Computed values

formula; space group; system; theory; result
monoclinic Cu2SiSe3; Cc; -; r2SCAN+rVV10; calculated bandgap energy 0.83 eV
half-Heusler NbFeSb; -; elements: Fe and Nb; r²SCAN; lowest E_f(Fe_Nb + Nb_Fe) 4.01 eV
rhombohedral Ni4Al3Ge (10-11); R3; slab: large; BEEF-vdW, on RPBE's structures; "Cl adsorption energy (BEEF-vdW) -1.53 eV; ΔE_OH* (BEEF-vdW) -1.03 eV; ΔE_Cl* − ΔE_OH* (BEEF-vdW) -0.50 eV"
Cd2GaTaN4; I-42m; face: (0 0 1); r2SCAN, with faces that a learned potential relaxed and DFT didn't; 5 nm particle formation energy from slabs optimized with a machine learning potential rather than DFT -0.211 eV per atom
pyrite-type SnN2; -; -; r2SCAN+rVV10; heat of formation 0.24 eV per atom
cubic PtCd4; Im-3m; -; r²SCAN; compression modulus 75 GPa
trigonal HfW7N12 (11-25); P-31m; -; r²SCAN; surface energy σ 2.17 J m⁻²
chalcopyrite ZnSiP2; I-42d; -; r²SCAN; E_hull (compound itself excluded from the hull) -156 meV atom⁻¹